First-principles data

Ga5Zn2Mg5 (#12) by r²SCAN -> ε2 at 3 eV excluding the intraband (Drude) term 12, ε2 at 5 eV excluding the intraband (Drude) term 2.5
Ir3Rh2Fe3 (#47) by r²SCAN -> total ms (with SOC) 3.28 μB per formula unit
Co5Sc12Te (#71) by r²SCAN -> DOS(EF) 0.43 per eV per atom
LiOH (P4/nmm) by r²SCAN+rVV10 -> mh (∥ ab) 3.1 m₀, c-axis hole effective mass 3.7 m₀
AlSc3C3 (#51) by r²SCAN -> electric field gradient Vzz at Al -3.91 ×10²¹ V/m², Al quadrupolar asymmetry parameter ηQ 0.08, Al quadrupolar coupling constant CQ (absolute value) 13.9 MHz, highest nuclear quadrupole resonance frequency of aluminum 4.15 MHz
C12H32N2O9 (C2) by r²SCAN+rVV10 -> energy above hull (E_hull) 180 meV atom⁻¹, cohesive energy Ec 4.13 eV/atom, mass per unit volume 1.35 g cm⁻³
Sn6Mg5Ca (#71) by r²SCAN -> DOS(EF) 0.39 per eV per atom
PtFe4Mo (#216) by r²SCAN -> ħω_p 3.65 eV, root-mean-square Fermi velocity 3.42 ×10⁵ m/s, λ × ρ0 13.0 ×10⁻¹⁶ Ω m², spin polarization of the current -15 %
Re2Gd2C3 (#12) by r²SCAN -> electric field gradient Vzz at Gd -10.8 ×10²¹ V/m², Gd quadrupolar asymmetry parameter ηQ 0.22, Gd quadrupolar coupling constant CQ (absolute value) 331 MHz, highest nuclear quadrupole resonance frequency of gadolinium 167 MHz, electric field gradient Vzz at Re -38.3 ×10²¹ V/m², Re quadrupolar asymmetry parameter ηQ 0.24
GdYbRh2B2N2 (P4mm) by r²SCAN -> Gd-projected spin moment magnitude from a calculation with spin-orbit coupling 6.84 μ_B, Yb-projected spin moment magnitude from a calculation with spin-orbit coupling 0.27 μ_B
Zn11AuCa (#12) by r²SCAN -> width of the photon-energy range with hyperbolic dispersion 0.00 eV, average imaginary part of the interband relative permittivity (800–2500 nm) 56
Pb2SeI2 (#166) by r²SCAN+rVV10 -> formation enthalpy -0.70 eV/atom
CaTiPt2Zn (I-4m2) by r²SCAN -> formation enthalpy -0.84 eV/atom
Sn4PtPdSr2 (#38) by r²SCAN -> ε2 at 3 eV excluding the intraband (Drude) term 14, ε2 at 5 eV excluding the intraband (Drude) term 5.6
Ga4Au4Ba3 (#71) by r²SCAN -> mean atomic volume 25.8 Å³/atom
La3Ca3Si4 (#38) by r²SCAN -> occupation n_5d per La atom 2.3, occupied La 5d band centre relative to EF -1.52 eV, occupation n_4f per La atom 0.1, occupied La 4f band centre relative to EF -1.08 eV, occupation n_3p per Si atom 3.4, occupied Si 3p band centre relative to EF -1.79 eV